optB88-vdW gives trigonal ordered In₀.₅Al₀.₅As (space group P3m1, No. 156) (+3.6% [0001] uniaxial strain, lateral dimensions fixed) (remark: doubtful: it includes the strain energy of another functional's geometry) a ΔE vs. the undeformed cell of -6.422 meV/atom. MACE-MPA-0 (machine-learned potential) gives a sheet of zirconium molybdenum oxide ZrMo₂O₈ (+1.6% in-plane uniaxial strain perpendicular to the shortest lattice vector) a ΔE vs. the undeformed cell of 1.121 meV/atom and a uniaxial stress (tension positive) of 0.808 N/m. PBEsol gives orthorhombic ordered Hf₀.₂₅Ti₀.₇₅Si₂ (space group C222, No. 21) (+2% biaxial strain parallel to (001), zero out-of-plane strain) (remark: doubtful) a ΔE vs. the undeformed cell of 12.74 meV/atom. PBEsol predicts that rhombohedral ScInAlGaO₆ (space group R3, No. 146) (-1.5% (0001) biaxial strain) has a ΔE vs. the undeformed cell of 6.498 meV/atom. r2SCAN predicts that tetragonal cadmium silicide Cd₇Si (space group P4/mmm, No. 123) (under uniaxial strain of +1% in the [001] direction) (remark: doubtful: the k-mesh, or the interpolation on it, may be too coarse) has a ΔE vs. the undeformed cell of 0.313 meV/atom. MACE-MPA-0 (machine-learned potential) gives tetragonal ordered Mg₀.₂Zn₀.₈O (space group I-4m2, No. 119) (+1% (110) biaxial strain) a ΔE vs. the undeformed cell of 0.812 meV/atom and a mean in-plane stress (negative in compression) of 1.036 GPa. PBE gives Si4GeC3 (space group Cm) (+0.75% uniaxial strain along [010]) (remark: doubtful) a ΔE vs. the undeformed cell of 0.503 meV/atom. EAM (force field) predicts that W3Al (space group Immm) (+1.2% uniaxial strain along [001]) has a ΔE vs. the undeformed cell of 2.078 meV/atom and a uniaxial stress (tension positive) of 3.380 GPa. WC predicts that Cs2HgF4 (space group I4/mmm) (+3% biaxial strain in the (001) plane) has a ΔE vs. the undeformed cell of 4.796 meV/atom and a mean in-plane stress (negative in compression) of 1.138 GPa. GFN1-xTB (tight binding) gives orthorhombic indium gallium phosphide InGa₂P₃ (space group Cmc2₁, No. 36) (under uniaxial strain of +2% in the [100] direction) a ΔE vs. the undeformed cell of 2.778 meV/atom and a uniaxial stress (tension positive) of 1.889 GPa. TPSS gives trigonal ordered Hg₀.₂₅Mg₀.₇₅S₀.₅Se₀.₅ (space group P3m1, No. 156) (-2% (11-20) biaxial strain) a ΔE vs. the undeformed cell of 4.379 meV/atom and a mean in-plane stress (negative in compression) of -1.301 GPa. PBEsol gives Rb4ZrSe4 (space group P-43m) (-2% biaxial strain in the (110) plane) a ΔE vs. the undeformed cell of 2.669 meV/atom and a mean in-plane stress (negative in compression) of -0.574 GPa. PET-MAD-S 1.6 (machine-learned potential) predicts that monoclinic ordered Si₀.₃₇₅Ge₀.₆₂₅ (space group Pm, No. 6) (-1% (010) biaxial strain) has a ΔE vs. the undeformed cell of 2.134 meV/atom and a mean in-plane stress (negative in compression) of -1.596 GPa. PET-MAD-S 1.6 (machine-learned potential) predicts that monoclinic titanium tungsten oxide TiWO₅ (space group Cc, No. 9) (+0.8% (100) biaxial strain) has a ΔE vs. the undeformed cell of 1.014 meV/atom and a mean in-plane stress (negative in compression) of 1.760 GPa. SevenNet-0 (machine-learned potential) predicts that Zn4S3Te (space group Cm) (-3% biaxial strain in the (001) plane, other dimensions held) has a ΔE vs. the undeformed cell of 17.93 meV/atom and a mean in-plane stress (negative in compression) of -4.508 GPa. PET-OMAD-S (machine-learned potential) gives monoclinic Rb₂Mg₈YLuSb₈ (space group C2/m, No. 12) (+1% (001) biaxial strain) a ΔE vs. the undeformed cell of 1.332 meV/atom and a mean in-plane stress (negative in compression) of 0.712 GPa. SevenNet-l3i5 (machine-learned potential) predicts that tetragonal barium ruthenium niobium oxide Ba₂RuNbO₆ (space group P4/mmm, No. 123) (+1% (001) biaxial strain) has a ΔE vs. the undeformed cell of 2.692 meV/atom and a mean in-plane stress (negative in compression) of 3.082 GPa. SevenNet-l3i5+D3(BJ) (machine-learned potential) gives monoclinic tin chloride SnCl₄ (space group P2/c, No. 13) (+1.6% (001) biaxial strain) a ΔE vs. the undeformed cell of 0.905 meV/atom and a mean in-plane stress (negative in compression) of 0.315 GPa. GFN1-xTB (tight binding) gives GaAl3PAs3 (space group Cm) (+1.6% uniaxial strain along [010]) a ΔE vs. the undeformed cell of 1.407 meV/atom and a uniaxial stress (tension positive) of 1.273 GPa. r2SCAN gives W6Mo (space group R-3) (+3% biaxial strain in the (0001) plane) a ΔE vs. the undeformed cell of 47.86 meV/atom and a mean in-plane stress (negative in compression) of 15.63 GPa. PBEsol predicts that orthorhombic intermetallic PdZnPb₈ (space group C222, No. 21) (+2.4% (010) biaxial strain) has a ΔE vs. the undeformed cell of 5.107 meV/atom and a mean in-plane stress (negative in compression) of 1.152 GPa. PBE+D3(BJ) gives monoclinic ordered SnS₀.₇₅Se₁.₂₅ (space group Cm, No. 8) (+2% biaxial strain parallel to (100), zero out-of-plane strain) a ΔE vs. the undeformed cell of 8.095 meV/atom and a mean in-plane stress (negative in compression) of 2.531 GPa. PBEsol predicts that ScAlO3 (space group R32) (-1.5% biaxial strain in the (11-20) plane) has a ΔE vs. the undeformed cell of 5.545 meV/atom and a mean in-plane stress (negative in compression) of -5.804 GPa. PBE+D3(BJ) predicts that AuHO (space group Aem2) (-1.6% biaxial strain in the (100) plane) has a ΔE vs. the undeformed cell of 1.596 meV/atom and a mean in-plane stress (negative in compression) of -1.037 GPa.